Q: What does r²SCAN+D3(BJ) give for Bi2Sb4SeTe8 (P3m1, no. 156) ([1-100]–[11-20] shear strain: +6.75%)?
A: The energy relative to the unstrained cell is 12.50 meV/atom and the shear stress is 1.780 GPa.

Task: estimate the PBEsol result for CdHg3Te4 (Pmn21) (-0.75% biaxial strain in the (001) plane).
Answer: energy relative to the unstrained cell 0.981 meV/atom and mean in-plane stress, positive in tension -0.575 GPa

Task: estimate the MS-B86bl result for Te (P3121) (+5.4% shear strain between [11-20] and [1-100]).
Answer: energy relative to the unstrained cell 3.785 meV/atom and shear stress 0.661 GPa

Task: estimate the GFN1-xTB (tight binding) result for InAl5P2As4 (P3m1) (-0.5% biaxial strain in the (0001) plane).
Answer: energy relative to the unstrained cell 0.401 meV/atom and mean in-plane stress, positive in tension -0.582 GPa

Q: What does MACE-MPA-0 (machine-learned potential) give for Al4As2GaInP4 (Cm, no. 8) (uniaxial ε_[001] = +4.5%, ε⊥ = 0)?
A: The energy relative to the unstrained cell is 19.26 meV/atom and the uniaxial stress, positive in tension is 5.851 GPa.

Q: What does r²SCAN give for HfN (hafnium nitride) (P-62m, no. 189) (-3% biaxial strain parallel to (0001))?
A: The energy relative to the unstrained cell is 38.17 meV/atom and the mean in-plane stress, positive in tension is -16.56 GPa.

Task: estimate the PBEsol result for PbS (lead(II) sulfide) (Amm2, no. 38) (+0.5% biaxial strain parallel to (001)).
Answer: energy relative to the unstrained cell 0.103 meV/atom and mean in-plane stress, positive in tension 0.158 GPa

Task: estimate the r²SCAN+D3(BJ) result for skippenite (Bi2Se2Te) (+1.5% biaxial strain parallel to (11-20)).
Answer: energy relative to the unstrained cell 2.557 meV/atom and mean in-plane stress, positive in tension 0.878 GPa

Q: What does PET-OMAD-S (machine-learned potential) give for Ni3AgIn4 (Im-3m) (+2.25% shear strain between [001] and [110])?
A: The energy relative to the unstrained cell is 1.255 meV/atom and the shear stress is 1.126 GPa.

Task: estimate the PBEsol result for Hg2S5Zn3 (R3m, no. 160) (under uniaxial strain of -2% in the [1-100] direction).
Answer: energy relative to the unstrained cell 1.798 meV/atom and uniaxial stress, positive in tension -1.248 GPa

Task: estimate the MACE-MPA-0+D3(BJ) (machine-learned potential) result for MgVF6 (C2/m) (+2% biaxial strain in the (100) plane).
Answer: energy relative to the unstrained cell 3.241 meV/atom and mean in-plane stress, positive in tension 1.758 GPa

Task: estimate the rigid-ion Morse (force field) result for O5Sc2Sr2 (P4/mmm, no. 123) (-2.25% biaxial strain parallel to (100)).
Answer: energy relative to the unstrained cell 8.029 meV/atom and mean in-plane stress, positive in tension -4.184 GPa